PBEsol + Kubo-Greenwood gives randomly placed interstitial O atoms in TaSi2 (space group P6222) (5.8 per 100 lattice sites, atoms at rest, averaged over directions) (remark: not checked against measurements; the interstitials may not be on their most stable site; another site could change it twofold or more) a residual resistivity of 196 μΩ cm and a residual resistivity per defect concentration of 34 μΩ cm per % of sites. r2SCAN + Kubo-Greenwood on PBEsol geometries gives randomly placed interstitial C atoms in Mo (space group Im-3m) (6.0 per 100 lattice sites, atoms at rest, averaged over directions) (remark: not checked against measurements) a residual resistivity of 34.4 μΩ cm and a residual resistivity per defect concentration of 5.7 μΩ cm per % of sites. r2SCAN + Kubo-Greenwood on PBEsol geometries gives Al randomly substituted for Mo in Mo₂N (space group I4₁/amd) (12.0 per 100 lattice sites, or 18% of the Mo sites, atoms at rest, averaged over directions) (remark: not checked against measurements; the perfect host distorts too; even the perfect host changes shape in PBEsol, so it may not keep this structure) a residual resistivity of 142 μΩ cm and a residual resistivity per defect concentration of 12 μΩ cm per % of sites. LDA + Kubo-Greenwood on PBEsol geometries predicts that randomly distributed Ni vacancies in Ni₂Si (space group Pnma) (3.1 per 100 lattice sites, or 5% of the Ni sites, atoms at rest, averaged over directions) (remark: not checked against measurements; the extrapolation to zero broadening is over 20% unsure; may be somewhat high, as the method gives the perfect crystal a resistivity too) has a residual resistivity of 28.3 μΩ cm and a residual resistivity per defect concentration of 9.1 μΩ cm per % of sites. LDA + Kubo-Greenwood on PBEsol geometries predicts that Sc randomly substituted for Si in ScSi (space group Cmcm) (6.2 per 100 lattice sites, or 12% of the Si sites, atoms at rest, averaged over directions) (remark: not checked against measurements) has a residual resistivity of 161 μΩ cm and a residual resistivity per defect concentration of 26 μΩ cm per % of sites. LDA + Kubo-Greenwood on PBEsol geometries predicts that randomly placed B atoms on Si sites in CoSi2 (space group Fm-3m) (2.9 per 100 lattice sites, or 4% of the Si sites, atoms at rest, averaged over directions) (remark: not checked against measurements) has a residual resistivity of 59.8 μΩ cm and a residual resistivity per defect concentration of 21 μΩ cm per % of sites. LDA + Kubo-Greenwood on PBEsol geometries gives Si randomly substituted for Cr in Cr₃Si (space group Pm3̄n) (6.2 per 100 lattice sites, or 8% of the Cr sites, atoms at rest, averaged over directions) (remark: not checked against measurements) a residual resistivity of 74.6 μΩ cm and a residual resistivity per defect concentration of 12 μΩ cm per % of sites. LDA + Kubo-Greenwood on PBEsol geometries predicts that randomly placed C atoms on N sites in W2N (space group I41/amd) (3.1 per 100 lattice sites, or 9% of the N sites, atoms at rest, averaged over directions) (remark: not checked against measurements; the extrapolation to zero broadening is over 20% unsure; may be somewhat high, as the method gives the perfect crystal a resistivity too) has a residual resistivity of 10.1 μΩ cm and a residual resistivity per defect concentration of 3.2 μΩ cm per % of sites. PBEsol + Kubo-Greenwood predicts that randomly placed Si vacancies in PtSi (space group Pnma) (12.0 per 100 lattice sites, or 24% of the Si sites, atoms at rest, averaged over directions) (remark: not checked against measurements; the perfect host distorts too; part may come from the host's own distortion; a cell changed shape, which a film might not allow) has a residual resistivity of 159 μΩ cm and a residual resistivity per defect concentration of 13 μΩ cm per % of sites. r2SCAN + Kubo-Greenwood on PBEsol geometries predicts that randomly distributed Al vacancies in Ni₅Al₃ (space group Cmmm) (6.2 per 100 lattice sites, or 17% of the Al sites, atoms at rest, averaged over directions) (remark: not checked against measurements) has a residual resistivity of 77.9 μΩ cm and a residual resistivity per defect concentration of 12 μΩ cm per % of sites. LDA + Kubo-Greenwood on PBEsol geometries predicts that N randomly substituted for C in TaC (space group Fm3̄m) (2.9 per 100 lattice sites, or 6% of the C sites, atoms at rest, averaged over directions) (remark: not checked against measurements; the extrapolation to zero broadening is over 20% unsure) has a residual resistivity of 7.8 μΩ cm and a residual resistivity per defect concentration of 2.7 μΩ cm per % of sites. LDA + Kubo-Greenwood on PBEsol geometries gives H atoms randomly occupying interstitial sites in W (space group Im3̄m) (3.0 per 100 lattice sites, atoms at rest, averaged over directions) (remark: not checked against measurements; the extrapolation to zero broadening is over 20% unsure) a residual resistivity of 2.0 μΩ cm and a residual resistivity per defect concentration of 0.67 μΩ cm per % of sites. LDA + Kubo-Greenwood on PBEsol geometries gives randomly placed Ni atoms on Al sites in Ni2Al3 (space group P-3m1) (3.0 per 100 lattice sites, or 5% of the Al sites, atoms at rest, averaged over directions) (remark: not checked against measurements; over 15% unsure, as the sampled cells differ) a residual resistivity of 36.8 μΩ cm and a residual resistivity per defect concentration of 12 μΩ cm per % of sites. LDA + Kubo-Greenwood on PBEsol geometries predicts that P randomly substituted for Co in Co (space group P6₃/mmc) (12.0 per 100 lattice sites, begun with parallel moments, atoms at rest, averaged over directions, two spin channels in parallel) (remark: not checked against measurements; spin mixing could raise it) has a residual resistivity of 70.9 μΩ cm and a residual resistivity per defect concentration of 5.9 μΩ cm per % of sites. r2SCAN + Kubo-Greenwood on PBEsol geometries gives C randomly substituted for N in Ta₂N (space group P3̄m1) (12.1 per 100 lattice sites, or 36% of the N sites, atoms at rest, averaged over directions) (remark: not checked against measurements; the extrapolation to zero broadening is over 20% unsure; may be somewhat high, as the method gives the perfect crystal a resistivity too) a residual resistivity of 5.2 μΩ cm and a residual resistivity per defect concentration of 0.43 μΩ cm per % of sites. LDA + Kubo-Greenwood on PBEsol geometries gives amorphous Co65Al35 (melt-quenched, begun with parallel moments, atoms at rest, two spin channels in parallel) (remark: the same calculation in PBEsol missed its lab check on glasses; spin mixing could raise it; one sample is partly crystalline; a learned potential made the glass) a residual resistivity of 119 μΩ cm. LDA + Kubo-Greenwood on PBEsol geometries predicts that Ta₂Si (amorphous) (melt-quenched, atoms at rest) (remark: the same calculation in r2SCAN missed its lab check on glasses; a learned potential made the glass) has a residual resistivity of 173 μΩ cm. PBEsol + Kubo-Greenwood gives C randomly substituted for N in HfN (space group Fm3̄m) (2.9 per 100 lattice sites, or 6% of the N sites, atoms at rest, averaged over directions) (remark: not checked against measurements) a residual resistivity of 1.9 μΩ cm and a residual resistivity per defect concentration of 0.66 μΩ cm per % of sites. PBEsol + Kubo-Greenwood gives Ir₆₅O₃₅ (amorphous) (melt-quenched, atoms at rest) (remark: the same calculation in r2SCAN missed its lab check on glasses; its elements have begun to separate, so it may depend on the cell's size; a learned potential made the glass) a residual resistivity of 158 μΩ cm. LDA + Kubo-Greenwood on PBEsol geometries gives Ta randomly substituted for Al in Al₃Ta (space group I4/mmm) (D022 structure, 6.2 per 100 lattice sites, or 8% of the Al sites, atoms at rest, averaged over directions) (remark: not checked against measurements; the true value may be far higher, owing to localization; the host has few or slow carriers, so it may be off severalfold; spin-orbit coupling, which is left out, would probably raise it) a residual resistivity of 281 μΩ cm and a residual resistivity per defect concentration of 45 μΩ cm per % of sites. PBEsol + Kubo-Greenwood predicts that Ge randomly substituted for Si in NiSi₂ (space group Fm3̄m) (12.1 per 100 lattice sites, or 18% of the Si sites, atoms at rest, averaged over directions) (remark: not checked against measurements; the extrapolation to zero broadening is over 20% unsure) has a residual resistivity of 10.1 μΩ cm and a residual resistivity per defect concentration of 0.84 μΩ cm per % of sites. r2SCAN + Kubo-Greenwood on PBEsol geometries predicts that Re randomly substituted for Al in Re₂Al (space group I4/mmm) (6.2 per 100 lattice sites, or 19% of the Al sites, atoms at rest, averaged over directions) (remark: not checked against measurements) has a residual resistivity of 128 μΩ cm and a residual resistivity per defect concentration of 21 μΩ cm per % of sites. r2SCAN + Kubo-Greenwood on PBEsol geometries predicts that Si randomly substituted for Mo in Mo₃Si (space group Pm3̄n) (6.2 per 100 lattice sites, or 8% of the Mo sites, atoms at rest, averaged over directions) (remark: not checked against measurements) has a residual resistivity of 75.2 μΩ cm and a residual resistivity per defect concentration of 12 μΩ cm per % of sites. PBEsol + Kubo-Greenwood gives anti-site disordering in NbSi₂ (space group P6₂22) (long-range order parameter 0.76, where 1 is ordered and 0 random, atoms at rest, averaged over directions) (remark: not checked against measurements) a residual resistivity of 202 μΩ cm.